First-principles data

Formula & Space group & System & Functional & Remark & Result & lab value \\
\hline
MgNiP & F-43m & - & DFT-r2SCAN & - & V/N 14.3 Å³/atom & - \\
Ni4CoGeO8 & F-43m & - & r2SCAN+U & - & E_f -1.36 eV per atom & - \\
TlSb2O6 & P-31m & - & r2SCAN+rVV10 & - & magnetic moment 0.00 μ_B/atom & - \\
MgAl3SiP5 & C222 & - & DFT-HSE06 & - & computed lowest direct bandgap 2.13 eV & - \\
La3Th4N7 & R3 & - & DFT-r2SCAN & - & mass per unit volume 9.63 g/cm³; signed distance to the hull of all other phases (positive above) 9 meV/atom; cohesive energy per atom 6.63 eV per atom; density of states at the Fermi level 0.35 per eV per atom & - \\
Hf7C5Cl4 & P-3m1 & wavelength: 555, thickness: 200 & PBEsol, for the best-conducting or the mean polarisation & - & Epl of the lowest plasmon mode (best-conducting or average polarization) 1.78 eV & - \\
Nb2Ni & I4/mcm & - & DFT-r2SCAN & - & E_f -0.17 eV per atom & - \\
HfZr2TiReOs3 & P4mm & - & DFT-PBEsol & - & E_f -0.50 eV per atom & - \\
BaPbGe & Pnma & - & DFT-r2SCAN & - & V/N 34.5 Å³/atom & - \\
MgTi(BO3)2 & R-3 & temperature: 300 & r2SCAN+U & - & phonon thermal conductivity in the c direction at room temperature from the BTE with r2SCAN+U force constants 10.22 W/m-K & - \\
W5Si3-type pentavanadium trisilicide & - & - & DFT-r2SCAN & - & min. mode Gruneisen parameter at Γ (wavenumbers over 50 cm⁻¹) 0.66; Gruneisen parameter of the highest-frequency Gamma-point phonon 1.83; pressure derivative of the highest zone-centre vibrational frequency 4.90 cm⁻¹ per GPa; highest Γ-point phonon frequency without LO–TO splitting 554 1/cm; Raman pressure coefficient ∂ω/∂p (highest-frequency Raman line) 3.30 cm⁻¹ per GPa; hydrostatic bulk modulus 207 GPa & - \\
Mo16S31 & R3m & - & r2SCAN+rVV10 & - & bulk modulus K 57 GPa & - \\
orthorhombic zinc tin nitride & Pna21 & temperature: 300 & r2SCAN+rVV10 & - & lattice thermal conductivity κL in the c direction at room temperature from the phonon BTE with the r2SCAN functional 49.39 W/m-K; isotope effect P = κ_pure/κ_nat − 1 on the lattice thermal conductivity at room temperature in vdW-corrected r2SCAN 17.9 % & - \\
LaFeGe2O7 & P21/c & - & r2SCAN, calibrated & - & δIS(⁵⁷Fe) 0.44 mm/s & - \\
Rb3Ca2VMo2O12 & C2/c & - & DFT-r2SCAN & - & computed band-gap energy 3.77 eV & - \\
ReRuOs2 & P-6m2 & - & DFT-r2SCAN & - & mass per unit volume 19.68 g/cm³; signed distance to the hull of all other phases (positive above) 45 meV/atom; density of states at the Fermi level 0.67 per eV per atom & - \\
LiLuMg18Se16S4 & P4/mmm & - & an independent-particle absorption spectrum (r2SCAN, shifted to G0W0's gap) & - & computed absorption onset offset E_onset − Eg 0.67 eV; birefringence at 589 nm 0.000; refractive index at a wavelength of 589 nm 2.36 & - \\
ordered W0.25Mo0.75Te2 & R3m & - & r2SCAN+rVV10 & - & E_f -0.25 eV per atom & - \\
Ba2PdCu & P63/mmc & - & r2SCAN+rVV10 & - & E_f -0.30 eV per atom & - \\
Mg5Si3 & I4/mcm & (102) surface plane & DFT-PBEsol & - & work function 3.80 eV & - \\
perovskite MgNi3C & - & - & DFT-r2SCAN & the magnetic order is undecided & maximum local magnetic moment 0.17 μ_B; saturation magnetization 0.12 T; absolute spin polarisation at the Fermi level 66 %; ferromagnetic stabilization energy relative to the lowest competing magnetic order 2 meV per magnetic atom & - \\
GdCo3Ni2 & P6/mmm & - & DFT-r2SCAN & - & maximum local magnetic moment 7.21 μ_B; saturation magnetization 0.20 T; absolute spin polarisation at the Fermi level 74 %; ferromagnetic stabilization energy relative to the lowest competing magnetic order -45 meV per magnetic atom & - \\
BaNb2O6 (barium metaniobate) & Pbcn & temperature: 300, mass of: Ba, mass: 207.2 & Boltzmann equation in the hybrid HSE06, with Ba's mass set to 207.2 & - & average κL at room temperature (HSE06 BTE, one element's mass modified) 1.90 W/m-K; κL along the highest-κL direction with one element's mass modified (BTE, HSE06, 300 K) 2.68 W/m-K; smallest principal value of the HSE06 BTE lattice thermal conductivity tensor at room temperature with the mass of one element artificially altered 1.27 W/m-K; lattice thermal conductivity anisotropy ratio κ_max/κ_min at room temperature (BTE, HSE06, one element's mass changed) 2.11; mean lattice thermal conductivity κl at room temperature from HSE06 Boltzmann transport, with all elements monoisotopic and one assigned a different mass 1.92 W/m-K; mean relative phonon linewidth at room temperature (BTE, HSE06, one element's mass changed) 3.14 % & - \\
NaNiIO6 & P312 & (11-21) surface plane, NM calculation & r2SCAN+U & may be polar & surface energy γ 1.06 J m-2 & - \\
VF2 (vanadium(II) fluoride) & Pmn21 & transition: Néel & HSE06 fit to orders & - & Curie-Weiss temperature from HSE06 energy mapping -77 K & VF2 (tetragonal, P42/mnm): Curie-Weiss temperature = -80 K \\
Lu2Sc3Ge3 & P63/mcm & - & DFT-PBEsol & - & E_f -0.83 eV per atom & - \\
MgHg3Se4 & P-43m & - & r2SCAN+rVV10 & - & V/N 28.2 Å³/atom & - \\
Ca2LuS3 & P-3m1 & - & DFT-r2SCAN & - & modulus of elasticity in shear 52 GPa; Young's modulus 127 GPa & - \\
VNiPt2 & Pmmn & - & DFT-r2SCAN & - & mass per unit volume 15.50 g/cm³; cohesive energy per atom 5.67 eV per atom; density of states at the Fermi level 0.627 per eV per atom & - \\
PbGa2O5 & Cmcm & wavelength: 355, thickness: 2000, diameter: 80, bias: 5, gap: HSE06, bands: semilocal, permittivity: 15 & a photodiode's simulation (drift-diffusion from r2SCAN and HSE06, with an input set by hand) & with an input set by hand & photodiode f_3dB 6.19 GHz; photodiode quantum efficiency (QE) at 355 nm 100 %; bandwidth × quantum efficiency 6.19 GHz; photodiode saturation current density 592.8 A/cm² & - \\
HfBi6Te2 & P-3m1 & - & r2SCAN+D4 & - & modulus of elasticity in shear 14 GPa; Young's modulus 35 GPa & - \\
MgAg4Zn3 & Im-3m & - & DFT-r2SCAN & - & degree of current spin polarization (negative when minority-spin dominated) 0.00 %; min. plasma freq. over all directions 8.74 eV; free-carrier plasma frequency along the direction where it is highest 8.74 eV; ρλ product 9.4 10⁻¹⁶ Ω m²; ρ × λ (best axis) 9.4 10⁻¹⁶ Ω m²; worst-axis ρλ product 9.4 10⁻¹⁶ Ω m² & - \\